DFT results

revTPSS run on ordered PbS0.2Se0.4Te0.4 (space group R3m) (remark: doubtful) finished: CBM effective mass = 0.13 m_0
PBE run on ordered Ta0.5Nb0.5Te4 (space group P422) finished: incompressibility = 33 GPa
PBE+U run on Gd2Ru5In9 (space group I4/mmm) finished: maximum site-projected spin moment = 6.950 Bohr magnetons
r2SCAN+D3(BJ)-ATM run on HfSiO4 (space group P-6m2), (10-10) in-plane biaxial strain of -1% finished: calculated lowest direct band-gap energy E_dir = 5.320 eV
PBEsol run on SnPbSi2Ge4 (space group I-4), (001) in-plane biaxial strain of +2% finished: average volume per atom = 25.9 Å³ per atom
WC run on HfPdAl (space group F-43m) finished: calculated energy gap = 0.00 eV
PBE+D3(BJ) run on Mo2SeTe3 (space group P3m1), +2% uniaxial strain along [11-20] finished: strain energy = 3.626 meV per atom, longitudinal stress in uniaxial tension (+) or compression (−) = 2.476 GPa
PBE run on ordered Ba0.5Sr0.5GeO3 (space group P4/mmm) finished: average volume per atom = 12.0 Å³ per atom
PET-MAD-S 1.6 (machine-learned potential) run on SrCaPCl (space group Pmmm), fixed SrCaPBr cell finished: lowest Γ-point phonon frequency excluding acoustic modes (imaginary reported as negative) = 60.06 cm⁻¹
PBE+D3(BJ) run on Mo2S3Se (space group P3m1) finished: hole conductivity effective mass (directional harmonic mean) = 0.783 m_0
PBEsol run on Bi2FeAlO6 (space group R3), (0001) in-plane biaxial strain of +3% (remark: not the ground state) finished: average volume per atom = 12.2 Å³ per atom
PBE+D3(BJ) run on Ir2ClBr5 (space group Amm2) finished: density = 6.205 g/cm^3, average nearest-neighbor distance ⟨dNN⟩ = 2.459 Å, unit-cell parameter a = 6.416 Å, b-axis lattice constant = 10.94 Å, cell length c = 6.251 Å, average distance from the Ir site to its 6 nearest neighbors = 2.484 Å
optB86b-vdW run on KCdLuH6 (space group P3m1) finished: calculated energy gap = 0.89 eV
PBEsol run on ordered Sc0.75Ga0.25N (space group C2/m) finished: average volume per atom = 10.8 Å³ per atom
PBE run on CsCl-type MgAu finished: unit-cell parameter a = 3.303 Å, density = 10.20 g/cm^3, average nearest-neighbor distance ⟨dNN⟩ = 2.860 Å [measured: a = 3.266 Å (CsCl type (B2))]
PBEsol run on ordered Ta0.5Nb0.5N (space group P3m1), -2% uniaxial deformation along [11-20] finished: unit-cell parameter a = 2.951 Å, cell length c = 16.68 Å, density = 12.12 g/cm^3, average nearest-neighbor distance ⟨dNN⟩ = 2.182 Å, minimum first-shell coordination distance d_min of Ta = 2.178 Å, largest Ta–ligand distance in the first coordination shell = 2.206 Å
LDA run on In6WO12 (space group R-3), (0001) in-plane biaxial strain of +3% finished: CBM effective mass = 0.24 m_0
PBE+D3(BJ) run on CdCaAsCl (space group P-6m2) finished: average volume per atom = 28.1 Å³ per atom
LDA run on Ba3Sc2O5F2 (space group I4/mmm) (remark: doubtful: it includes the strain energy of another functional's geometry) finished: E_f = -3.75 eV per atom
rev-vdW-DF2 run on TaTi2ReS8 (space group P2/m) finished: average volume per atom = 18.9 Å³ per atom
HSEsol run on HfS2, 2D form finished: calculated energy gap = 2.06 eV
MACE-MPA-0+D3(BJ) (machine-learned potential) run on Cu2HgSiSe4 (space group I-4) finished: G_VRH = 18.32 GPa, Young's modulus E in the Hill approximation = 50.24 GPa, single-crystal elastic constant C11 = 81.80 GPa, single-crystal elastic constant C12 = 56.73 GPa, single-crystal elastic constant C13 = 57.75 GPa, single-crystal elastic constant C33 = 76.05 GPa
PET-OMat-S (machine-learned potential) run on FeCo6Pt (space group P4/mmm) finished: average volume per atom = 11.6 Å³ per atom
EAM (force field) run on Ni2Cu3 (space group C2/m), -4.5% equibiaxial strain in (001), other strain components zero finished: strain energy = 60.22 meV per atom, mean in-plane stress (negative in compression) = -20.93 GPa